Simulation summary

We ran rev-vdW-DF2 on the reaction 5 Ni(acac)2(g) + 13 Al(C2H5)3(g) → Ni5Al3(s) + 10 Al(C2H5)2(acac)(g) + 19 C2H4(g) + 19/2 H2(g) (acac: acetylacetonate) (remark: this method missed its lab check, putting depositions too far uphill) and found that its ΔE_elec of reaction is -10.47 eV, its Gibbs free energy of reaction at 200 °C and 1 bar partial pressure of each gas is -24.82 eV, its Gibbs free energy of reaction at 300 °C and 1 bar partial pressure of each gas is -27.30 eV and its Gibbs free energy of reaction at 400 °C and 1 bar partial pressure of each gas is -29.75 eV.
We ran B2GP-PLYP-D3(BJ)//ωB97X-D3(BJ) on gaseous TaCl3(NEtMe) (name: trichloro(ethylmethylamido)tantalum) (remark: not checked against measurements; a ground state's spin is unsure) and found that its adiabatic electron affinity (AEA) is 0.97 eV and its vertical detachment energy (VDE) of the anion is 1.55 eV.
We ran PW6B95-D3(BJ)//ωB97X-D3(BJ) on the gas-phase protolysis WH2Cp2 + HCl → WH2CpCl + CpH (remark: the same calculation in ωB97M-V missed its lab check on activation energies; the saddle lies below the separated products; a far lower saddle may exist) and found that its enthalpy of activation at 298 K (singlet pathway, from separated reactants) is 100.9 kJ/mol.
When an adlayer of Cp on Al-terminated γ-TiAl(110) (cell cross-section 1.37 nm^2) is calculated with rev-vdW-DF2, the Φ(θ = 0.7 nm⁻²) is 4.24 eV, the Bader net charge per adsorbed species (mean) at 0.7/nm² is -0.75 e, the Φ(θ = 1.5 nm⁻²) is 4.24 eV, the Bader net charge per adsorbed species (mean) at 1.5/nm² is -0.75 e, the Φ(θ = 2.2 nm⁻²) is 4.33 eV and the Bader net charge per adsorbed species (mean) at 2.2/nm² is -0.75 e.
We ran HSE on a complex of a N-for-O substitution and a H interstitial defect in monoclinic hafnium oxide (O site surrounded by 4 Hf atoms averaging 2.20 Å away, m_tot(q = -1) = 1 μB, m_tot(q = -2) = 0 μB, q = -1 not in its ground-state configuration) (remark: one charge is never the lowest (negative U); the pair isn't bound at some charges; such values missed their lab check) and found that its relaxation energy in charge state -1, from the equilibrium geometry of charge state -2 is 1.64 eV, its Huang–Rhys factor on the q = -1 potential energy surface, starting from the q = -2 structure is 49, its effective vibrational energy ħΩ of the charge -1 state along the -1/-2 configuration coordinate is 30 meV, its relaxation energy in charge state -2, from the equilibrium geometry of charge state -1 is 2.03 eV, its Huang–Rhys factor on the q = -2 potential energy surface, starting from the q = -1 structure is 49 and its effective vibrational energy ħΩ of the charge -2 state along the -1/-2 configuration coordinate is 39 meV.
We ran HSE06 on r2SCAN geometries on an O atom (bonded to 1 In, 1 Ga and 2 Zn; 2.74 Å from the defect) at an O vacancy holding one H (charge +1; as H on metal; the missing O was bonded to 2 Ga and 1 Zn; nearest metals Ga at 1.7 Å, Ga at 1.9 Å, Zn at 2.0 Å, In at 3.2 Å and Zn at 3.4 Å) in a-InGaZnO (In:Ga:Zn = 1:1:2) (remark: such values missed their lab check; a learned potential made the glass) and found that its oxygen-17 quadrupolar coupling C_Q is -2.82 MHz.
We ran r²SCAN on wurtzite-type ZnO with lithium substituted on 4.17% and yttrium on 4.17% of the cation sites (stress-free, Zn44Li2Y2O48 SQS supercell, one configuration) (remark: not checked against measurements) and found that its kt² is 11.8 %.
When the etch step (*Si)2(*SiF)Si• + COF2(g) → (*Si)2(*SiF)SiF + COF(g) (the dangling bond taking F from COF2) on Si(100)-(2×1), with one F on each dimer atom (1.18 nm² cell) is calculated with rev-vdW-DF2//r2SCAN+rVV10 (remark: r2SCAN+rVV10 missed its lab check on barriers; its electronic state is in doubt; semilocal DFT tends to lower or remove radicals' barriers), the intrinsic activation energy (relative to the adsorbed reactant) is 1.04 eV, the transition-state energy relative to the separated reactants is 0.70 eV, the activation energy of the reverse reaction, measured from the adsorbed products is 1.35 eV and the overall energy barrier, desorption included (largest energy rise from any state to any later state) is 1.04 eV.
We ran r2SCAN + Boltzmann transport with a constant mean free path on ScRu6P4 (#187) (r2SCAN-optimized geometry) (remark: this method missed its lab check; a component's sign depends on the scattering that is assumed; the bands' parts of the mean Hall coefficient nearly cancel, so unequal scattering could change even its sign; so anisotropic that a polycrystal's value can lie far from the mean) and found that its ordinary Hall coefficient for B ∥ a and ωcτ ≪ 1 at 295 K (RH < 0 for electrons) is 0.884 ×10⁻¹⁰ m³/C, its low-field ordinary Hall coeff. (295 K, B ∥ c, n-type negative) is -0.451 ×10⁻¹⁰ m³/C and its directional mean of the ordinary Hall coefficient for ωcτ ≪ 1 at 295 K (RH < 0 for electrons) is 0.439 ×10⁻¹⁰ m³/C.
We ran transition-state theory with Eckart tunneling on r2SCAN-D4//ωB97X-D3(BJ) on the gas-phase ligand exchange Ru(C2H5)Cp(CO)2 + SiH3N(CH3)2 → Ru(N(CH3)2)Cp(CO)2 + SiH3CH2CH3 (remark: not checked against measurements; part of the path wasn't followed, so the barrier may be higher) and found that its log10(k∞/cm³ molecule⁻¹ s⁻¹) at 100 °C is -49.3, its log10(k∞/cm³ molecule⁻¹ s⁻¹) at 200 °C is -42.4, its log10(k∞/cm³ molecule⁻¹ s⁻¹) at 300 °C is -37.9 and its log10(k∞/cm³ molecule⁻¹ s⁻¹) at 400 °C is -34.7.
When the reaction HBr* → Br* + H* on Mo(110) precovered with 6.2 Br per nm² (1.12 nm² cell) is calculated with rev-vdW-DF2 (remark: this method missed its lab check on clean surfaces' barriers; the saddle is mainly another motion than the bond's breaking), the reaction barrier measured from the adsorbed reactant is 0.06 eV and the reverse reaction barrier with respect to separately adsorbed products is 2.28 eV.
We ran r2SCAN + T-matrix and Boltzmann transport on a C-for-Ga substitution in corundum-type gallium oxide (defect charge +1, C in a relaxed off-site position, scattering by free carriers excluded, 1e20 defects per cm³, at 300 K within the RTA) (remark: this method missed its lab check on dopants that give free carriers; the defect's scattering is probably a little low) and found that its cut-off frequency below which phonon modes account for 50% of the lattice heat conduction is 2.3 THz and its phonon mean free path ℓ at which the normalised accumulated κ is 50% is 67 nm.
When an ordered monolayer of the thiol C12H26S (R-SH → RS* + ½ H2, R = dodecyl) on bare Ag(111) (5.56 molecules per nm², 2 per cell) is calculated with optB88-vdW on rev-vdW-DF2 geometries (remark: not checked against measurements; noisy by about 0.05 eV), the WF of the uncoated surface is 4.79 eV.
We ran rev-vdW-DF2 on a layer of adsorbed CH on N-terminated ε-TaN(10-11) (cell cross-section 1.12 nm^2) (remark: not checked against measurements) and found that its adsorbate formation energy averaged over the layer, 10.7 nm⁻², with chemical potentials set by CH4(g) and H2(g) is 1.75 eV.
When densified glassy SiO2 with a single Mg interstitial (EF at midgap) is calculated with r2SCAN+rVV10 on r2SCAN geometries (remark: not checked against measurements; the glass is a bond-switching model), the lowest-energy charge state is 2 e.
When the dissociation of Mo(PF3)5⁺ into Mo(PF3)4 and PF3⁺ in the gas phase is calculated with ωB97M-V//ωB97X-D3(BJ) (remark: not checked against measurements), the E_diss at 0 K is 4.77 eV.